Computed values

r2SCAN meta-GGA gives H_i in a-In-Ga-O (In:Ga = 3:1) (H bound to In/Ga at 1.79/2.09 Å, q = -1, no O closer to H than the one at 2.38 Å) (remark: a learned potential made the glass; this method's wavenumbers just missed their lab check) a highest H vibrational frequency in the harmonic approximation of 1510 cm⁻¹ and a H Bader charge of -0.42 e.

r2SCAN+rVV10//rev-vdW-DF2 predicts that the reaction Al(CH3)2BrCl* + ScBr2* → Al(CH3)BrCl* + Sc(CH3)Br2* on Al/Sc-terminated Al3Sc(111) (remark: the same calculation in rev-vdW-DF2 missed its lab check; the saddle is only one stage's, and another may be higher; DFT didn't follow the whole path) has an activation energy E_a (reference: reactants adsorbed separately) of 1.01 eV.

r2SCAN+rVV10 gives the removal of one surface atom as Ni(g) on H-covered Ni(100) at a coverage of 25.0 H atoms/nm², starting from the clean surface (surface area of 0.96 nm² per cell) (remark: not checked against measurements; a rebuilt layer, which a real surface needn't reach; an upper bound; its electronic state is in doubt) an energy cost of removal at the easiest site found, with any ligands abstracted from the surface of 5.32 eV.

PBE0-D3(BJ)//ωB97X-D3(BJ) predicts that the gas-phase ion-pair formation e⁻ + Ti(OtBu)3 → Ti(OtBu)2⁺ + OtBu⁻ + e⁻ (remark: not checked against measurements) has a 0 K thermochemical limit for the reaction of 9.01 eV.

B2GP-PLYP-D3(BJ)//ωB97X-D3(BJ) predicts that gaseous TiCl3(StBu) (name: (tert-butanethiolato)trichlorotitanium) (remark: not checked against measurements) has an ionisation energy (vertical) of 9.39 eV, an EA_v of 1.89 eV, an adiabatic electron affinity (EA_a) of 2.34 eV and a vertical detachment energy of the anion of 2.61 eV.

HSE06 hybrid DFT predicts that a Ga dopant on a Si site in alpha-quartz SiO2 (P3221) (lowest-energy configuration for each charge state) (remark: the supercell may bias an open shell's anisotropy; not checked against measurements) has a lowest principal value of the force dipole tensor at defect charge q = 0 (positive when it dilates the crystal) of 0.7 eV, an intermediate principal elastic dipole component, charge 0 (sign convention: positive = expansive) of 1.2 eV and a largest principal value of the elastic dipole tensor in charge state 0 (positive for lattice expansion) of 4.0 eV.

a collision-limit estimate on PBE0-D3(BJ) gives the gas-phase reaction Mo(OtBu)5 → Mo(OtBu)4 + OtBu (remark: not checked against measurements; a ground state's spin is unsure) a log10 of an upper bound on the high-pressure rate constant in s⁻¹ at 200 °C of -8.6, a log10 of an upper bound on the high-pressure rate constant in s⁻¹ at 300 °C of -3.5 and a log10 of an upper bound on the high-pressure rate constant in s⁻¹ at 400 °C of 0.0.

rev-vdW-DF2//r2SCAN+rVV10 predicts that the reaction Al* + 3 F* + 2 C2H6(g) → Al vacancy + AlF(C2H5)2(g) + 2 HF(g) at a top Al atom (originally bonded to 5 F) on glassy AlF3 (surface area of 1.39 nm² per cell) (remark: r2SCAN+rVV10 missed its lab check on which materials etch; one site of one small amorphous model) has an overall reaction energy, normalized per atom removed of 7.50 eV.